[HSE06-D3(BJ)//r²SCAN+rVV10] a-SiO2 with 4.1 OH/nm², reaction O-H* + O-ZnMe* → (O)2Zn* + CH4 (later ligand exchange; following O-H* + ZnMe2 → O-ZnMe* + CH4; the grafted Zn is bonded to one O of the surface), 1.45 nm² supercell (remark: r2SCAN+rVV10 missed its lab check on barriers; may be largely strain; one patch of a glass that a learned potential made): activation energy = 1.27 eV, energy barrier of the reverse surface reaction, from adsorbed products = 1.29 eV
[RPBE//r²SCAN+rVV10] otherwise H-covered Si(001)-2×1, calculated in a cell of four dimers, reaction Cl* + H* → HCl(g) (recombinative desorption) at neighbouring atoms of two dimers in one row (Si-Cl and Si-H), 1.18 nm² supercell (remark: r2SCAN+rVV10 missed its lab check on barriers; a lower path may exist; the saddle may be that of another motion): activation energy = 2.83 eV, energy barrier of the reverse surface reaction, from adsorbed products = -0.01 eV, effective energy barrier including the desorption step (largest climb from any state to any later state) = 2.84 eV
[rev-vdW-DF2//r²SCAN+rVV10] clean Ru(0001), reaction CCTBA → Co2(CO)6* + C6H10* (CCTBA = dicobalt hexacarbonyl tert-butylacetylene), surface cell area 1.01 nm² (remark: r2SCAN+rVV10 missed its lab check on barriers; a higher saddle may lie on the way; crowded by its periodic images; the adsorbed molecule has a nearly broken bond; the saddle covers only part of the step; the saddle may be that of another motion): ΔE‡ (from the adsorbed state) = 0.57 eV
[ωB97M-V//r²SCAN+rVV10] amorphous HfO2 with 6.7 OH per nm², reaction O-H* + O-Hf(NMe2)3* → (O)2Hf(NMe2)2* + HNMe2 (later ligand exchange; following O-H* + Hf(NMe2)4 → O-Hf(NMe2)3* + HNMe2; the grafted Hf is bonded to one O and one OH of the surface), 1.19 nm² cell (remark: r2SCAN+rVV10 missed its lab check on barriers; one patch of a glass that a learned potential made): activation energy = 0.05 eV, energy barrier of the reverse surface reaction, from adsorbed products = 0.90 eV, effective energy barrier including the desorption step (largest climb from any state to any later state) = 0.70 eV
[HSE06-D3(BJ)//r²SCAN+rVV10 with a CCSD(T) cluster correction] Ge(100)-(2×1), with one OH and one H on each dimer, and every OH on the same side of the row, reaction O-H* + MoO2Cl2 → O-MoO2Cl* + HCl (first ligand exchange), 1.28 nm² cell (remark: r2SCAN+rVV10 missed its lab check on barriers): transition-state energy relative to the adsorbed state = 0.68 eV, energy barrier of the reverse surface reaction, from adsorbed products = 0.21 eV, effective energy barrier including the desorption step (largest climb from any state to any later state) = 0.70 eV
[r²SCAN+rVV10] otherwise H-terminated Si(001)-(2×1) with rebonded SB steps, reaction SiH4(g) → SiH3* + H* (dissociative adsorption; SiH3 goes to the Ge atom and H to the Si atom) at two neighbouring rebonded atoms at a step's foot (bare Si and bare Ge), 4.73 nm² supercell (remark: this method missed its lab check on barriers): transition-state energy relative to the adsorbed state = 0.10 eV, transition-state energy relative to the separated reactants = -0.22 eV, activation energy for the back reaction = 2.07 eV
[HSE06-D3(BJ)//r²SCAN+rVV10] hydroxylated rutile SnO2(110), with 4.7 terminal OH and 4.7 bridging OH per nm², reaction O-H* + SiMe3(NMe2) → O-SiMe3* + HNMe2 (first ligand exchange), 1.29 nm² cell (remark: r2SCAN+rVV10 missed its lab check on barriers; a barrierless path may exist; a higher saddle may lie on the way; a lower path may exist; sensitive to the slab's thickness; the saddle covers only a later part of the step): E_a (relative to the path's starting point) = 0.68 eV, transition-state energy relative to the separated reactants = -0.12 eV, energy barrier of the reverse surface reaction, from adsorbed products = 0.91 eV, effective energy barrier including the desorption step (largest climb from any state to any later state) = 0.70 eV
[ωB97M-V//r²SCAN+rVV10] β-Si3N4(0001) with 6.0 NH2 and 6.0 NH per nm², reaction N-BCl2* + N2H4 → N-BCl(NHNH2)* + HCl (co-reactant's ligand exchange; following N-H* + BCl3 → N-BCl2* + HCl; the grafted B is bonded to one NH of the surface), 1.50 nm² cell (remark: r2SCAN+rVV10 missed its lab check on barriers): transition-state energy relative to the adsorbed state = 0.61 eV, transition-state energy relative to the separated reactants = -0.51 eV, energy barrier of the reverse surface reaction, from adsorbed products = 0.06 eV, effective energy barrier including the desorption step (largest climb from any state to any later state) = 0.80 eV
[optB88-vdW//r²SCAN+rVV10] amorphous MoO3 with 4.1 × 10¹⁴ OH/cm² (model of Mo native oxide), reaction Hf(NMe2)4 → Hf(NMe2)3* + NMe2* (Hf(NMe2)4 = tetrakis(dimethylamido)hafnium) at a full inhibitor layer of ethanol (bound by EtOH + OH* → C2H5O* + H2O; 3.4 per nm²), less one molecule per cell,, surface cell area 1.46 nm² (remark: not checked against measurements; a structure isn't fully relaxed; from a constrained structure, not a true saddle; one patch of a glass that a learned potential made): ΔE‡ (from the adsorbed state) = 0.43 eV
[RPBE//r²SCAN+rVV10] clean TiN(100), reaction MoOCl4 → MoOCl3* + Cl*, surface cell area 1.16 nm² (remark: r2SCAN+rVV10 missed its lab check on barriers; other bonds change too; the adsorbed molecule has a nearly broken bond): ΔE‡ (from the adsorbed state) = 0.60 eV
[RPBE//r²SCAN+rVV10] hydroxylated α-Al2O3(0001), with 15.3 bridging OH per nm², reaction O-AlMe(OiPr)* → O-AlHMe* + Me2C=O (β-hydride elimination; following O-H* + AlMe2(OiPr) → O-AlMe(OiPr)* + CH4; the grafted Al is bonded to one O and one OH of the surface), 1.37 nm² cell (remark: not checked against measurements; a lower path may exist): activation energy = 2.32 eV, energy barrier of the reverse surface reaction, from adsorbed products = 0.71 eV, effective energy barrier including the desorption step (largest climb from any state to any later state) = 2.32 eV
[optB88-vdW//r²SCAN+rVV10] OH-terminated a-WO3 (4.1 OH/nm²) as a model for tungsten native oxide, reaction O-H* + MoOCl4 → O-MoOCl3* + HCl, surface cell area 1.46 nm² (remark: r2SCAN+rVV10 missed its lab check on barriers; a lower path may exist; one patch of a glass that a learned potential made; the saddle may be that of another motion): ΔE‡ (from the adsorbed state) = 0.79 eV, transition-state energy relative to the separated reactants = -0.23 eV
[optB88-vdW//r²SCAN+rVV10] clean Mo(110), reaction C4H7O* + H2O → butanal + OH* at a full inhibitor layer of butanal (bound by butanal → C4H7O* + ½ H2; 5.9 per nm²), surface cell area 1.54 nm² (remark: r2SCAN+rVV10 missed its lab check on layers' densities and losses; a higher saddle may lie on the way; the reference surface relaxed to a lower form): ΔE‡ (from the adsorbed state) = 0.67 eV, transition-state energy relative to the separated reactants = 0.53 eV
[optB88-vdW//r²SCAN+rVV10] monoclinic ZrO2(-111), hydroxylated (4.5 bridging OH per nm²), reaction O-H* + HfCp2Me2 → O-Hf(C5H5)Me2* + CpH (HfCp2Me2 = bis(cyclopentadienyl)dimethylhafnium), surface cell area 1.33 nm² (remark: r2SCAN+rVV10 missed its lab check on barriers; a lower path may exist; includes a rearrangement of the surface): ΔE‡ (from the adsorbed state) = 0.80 eV
[RPBE//r²SCAN+rVV10] Si(001)-(2×1)-H surface in which the nearest equivalent top-layer site not bonded to the reaction site holds one P atom, reaction H* + H* → H2(g) (recombinative desorption) at neighbouring atoms of two dimers in one row (Si-H and Si-H), no H on P, 2.36 nm² surface cell (remark: r2SCAN+rVV10 missed its lab check on barriers): activation energy = 2.14 eV, energy barrier of the reverse surface reaction, from adsorbed products = 0.03 eV, effective energy barrier including the desorption step (largest climb from any state to any later state) = 2.14 eV
[r²SCAN+rVV10] α-AlF3(01-12), five-coordinated site, ligand transfer F* + Al(CH3)3 → CH3* + AlF(CH3)2, which hands CH3 to a top Al atom (originally bonded to 5 F), 1.92 nm² supercell (remark: this method missed its lab check on barriers; a lower path may exist; no saddle was found): ΔE‡ relative to the adsorbed state = 2.66 eV